Calculated properties

According to HSE, Ba3Pb3Sr2Ta4O18 (No. 174) has a volume of 16.3 Å³ per atom.
According to HSE, NaLi2Tl2Br5 (No. 8) has a mean electron effective mass of 0.65 electron masses.
According to r2SCAN+rVV10, WCo2 (No. 227) has a net magnetic moment of 1.28 μB per atom.
At the optB88-vdW level, Ba4H4At3I (No. 107) shows a lowest optical phonon at the zone centre (negative if imaginary) of 49.50 cm⁻¹.